Computed values

## the gas-phase addition Mo((CH3)3CN)2Cl2 + BH3 → MoH(BH2NC(CH3)3)((CH3)3CN)Cl2
PBE0-D3(BJ)//ωB97X-D3(BJ) results
remark: not checked against measurements
transition-state enthalpy at 298 K (relative to the separated reactants, singlet path, step 2 of 2): -98.0 kJ/mol